First-principles data

Ge3N4 [I-43d] by HSE06 hybrid DFT => E_form 0.0 eV atom⁻¹ [experimental value: Ge3N4 (phase not stated): formation enthalpy = -61.9 kJ/mol, or -0.0917 eV/atom (298 K)]